DFT results

compound  system  method  remark  result
Be-doped AlAs (F-43m, 6.8×10²⁰ cm⁻³, 3.12% of Al sites substituted)  periodic neutral impurities, r2SCAN lattice of the undoped host, spin-orbit coupling neglected  TASK on r²SCAN geometries  not checked against measurements  carrier group velocity at the Fermi surface divided by that of the pristine host band, corrected for the array's zone folding 1; unfolded spectral weight at the Fermi wave vector kF 96 %; site-projected band weight on Be (Fermi surface) 1.1 %; contribution of the replaced host atom to the band at the Fermi surface before doping 0.5 %
SrTiO3 in the cubic Pm-3m structure with 6.25% of the Ti atoms replaced by W (1.0×10²¹ cm⁻³)  periodic neutral impurities, r2SCAN lattice of the undoped host, spin-orbit coupling neglected  LAK on r²SCAN geometries  not checked against measurements  carrier group velocity at the Fermi surface divided by that of the pristine host band, corrected for the array's zone folding 1.02; unfolded spectral weight at the Fermi wave vector kF 75 %; site-projected band weight on W (Fermi surface) 8.7 %; contribution of the replaced host atom to the band at the Fermi surface before doping 6.1 %
AlP (F-43m) with Te on 6.25% of the P sites (1.5×10²¹ cm⁻³)  periodic array of neutral dopants, at the undoped r2SCAN lattice, no spin-orbit coupling  DFT (r2SCAN)  not checked against measurements  carrier group velocity at the Fermi surface divided by that of the pristine host band, corrected for the array's zone folding 1.04; unfolded spectral weight at the Fermi wave vector kF 89 %; site-projected band weight on Te (Fermi surface) 4.6 %; contribution of the replaced host atom to the band at the Fermi surface before doping 2.7 %
Al-substituted InP (F-43m, In-site dopant fraction 6.25%, dopant concentration 1.2×10²¹ cm⁻³)  without spin-orbit coupling, r2SCAN+rVV10 cell size and shape kept as before doping, periodically spaced neutral dopants  DFT (r2SCAN)  not checked against measurements  ratio of doped to pristine conduction band velocity where EF would lie with one electron per dopant, corrected for the array's zone folding 0.98; fraction of spectral weight remaining in the unfolded conduction band at the one-electron-per-dopant filling level 97 %; fraction of conduction-band weight on aluminum at the level one electron per dopant would fill to 1.6 %; fraction of the conduction band on the replaced host atom prior to doping, at the filling level for one electron per dopant 3.7 %
CdTe (F-43m) with Br on 3.12% of the Te sites (4.5×10²⁰ cm⁻³)  periodic array of neutral dopants, at the undoped r2SCAN+rVV10 lattice, no spin-orbit coupling  HSE06 on r²SCAN geometries  not checked against measurements  carrier group velocity at the Fermi surface divided by that of the pristine host band, corrected for the array's zone folding 0.97; unfolded spectral weight at the Fermi wave vector kF 86 %; site-projected band weight on Br (Fermi surface) 2.7 %; contribution of the replaced host atom to the band at the Fermi surface before doping 1.7 %
germanium-doped cubic-phase SrTiO3 (Pm-3m) (Ge on 3.7% of Ti sites, 6.2×10²⁰ Ge atoms per cm³)  periodic neutral impurities, r2SCAN lattice of the undoped host, spin-orbit coupling neglected  DFT (r2SCAN)  not checked against measurements  ratio of doped to pristine conduction band velocity where EF would lie with one electron per dopant, corrected for the array's zone folding 1; fraction of spectral weight remaining in the unfolded conduction band at the one-electron-per-dopant filling level 82 %; fraction of conduction-band weight on germanium at the level one electron per dopant would fill to 0.0 %; fraction of the conduction band on the replaced host atom prior to doping, at the filling level for one electron per dopant 3.6 %